First-principles data

Calculations on a surface Rh atom (bonded to H and 9 Rh; level with the adsorbate-free surface's top heavy atom; one of 2 alike) beside the adsorbed product of the step OMe* → H2C=O* + H* (earlier: OMe is adsorbed alone) on pristine Rh(111) (coverage = 1.01/nm2) with r2SCAN ΔSCF on r2SCAN+rVV10 geometries (remark: the product may have lower forms) yield a Rh 3d5/2 binding energy (referenced to the Fermi level, calibrated to one measured line) of 306.81 eV, a Rh 3d5/2 core-level shift with respect to the substrate line of -0.41 eV, a Rh 3d5/2 CLS in the initial-state approximation, relative to the substrate peak of -0.46 eV and a Rh 3d5/2 final-state shift vs. the substrate line of 0.05 eV.